* Bi2MgSnO6 (space group R3): Meep, on r2SCAN with the gap of HSE06 polarization extinction ratio (PER) of the wire grid at 248 nm 20.6 dB, pass-axis transmittance of the wire grid at 248 nm 48 %
* La10Sn3Te3 (space group P-62m): r2SCAN meta-GGA modulus of elasticity in shear 28 GPa, Young's modulus (Y) 71 GPa
* Ti3Co2Zn3 (space group R-3m): r2SCAN meta-GGA V/N 14 Å³ per atom
* SrCaLaBiO6 (space group P21): HSE06 hybrid DFT V/N 15 Å³ per atom
* NiVO4 (space group C2/c): r2SCAN meta-GGA net magnetization 0.0 μB/atom
* BaCa2MgSi2O8 (space group P-3), (01-12) facet: r2SCAN+rVV10 specific surface energy 1.3 J/m^2
* Mg4CdS5 (space group I-4m2): r2SCAN meta-GGA static dielectric constant ε0 7
* Y3VO6 (space group R-3): r2SCAN+U with the gap of HSE06, with independent particles 193 nm k value of the film 0.16, index of refraction of the film at 193 nm 2.32
* zinc-blende GaSb (space group F-43m): HSE06 hybrid DFT computed minimum direct band gap 0.75 eV, calculated density 5.50 g/cm^3, energy above the convex hull of competing phases -252 meV/atom [experiment: band gap = 0.68 eV (zinc-blende, direct), density = 5.6137 g/cm³ (single crystal, 298 K)]
* L21 Co2NbAl: r2SCAN, for the best-conducting or the mean polarisation (remark: above a zero of ε1 at 0.51 eV that is too damped to count) lowest plasmon energy ħω_p (highest-conductivity or averaged polarization) 16.79 eV
* Fe3Zn5 (space group Cmmm): r2SCAN meta-GGA modulus of elasticity in shear 55 GPa, Young's modulus (Y) 144 GPa
* Sr9Sn3N2 (space group P-3m1), (0001) facet: r2SCAN meta-GGA specific surface energy 0.5 J/m^2
* Sc2Ni2Zn (space group P4/m), spin-orbit: if heavy: isotropic Eliashberg theory in r2SCAN isotropic Eliashberg Tc (r2SCAN, SOC-corrected where applicable) 1.3 K
* CdTi3N2 (space group P63/mmc): r2SCAN meta-GGA formation enthalpy -1.4 eV per atom
* SrCaGe (space group Pnma): HSE06 hybrid DFT formation enthalpy -0.7 eV per atom
* Ag2CdSiSe4 (space group I-42m): r2SCANh high-frequency dielectric constant 6.54, frequency of the lowest Γ-point optical mode 30 1/cm, maximum zone-center phonon frequency with LO-TO splitting 432 1/cm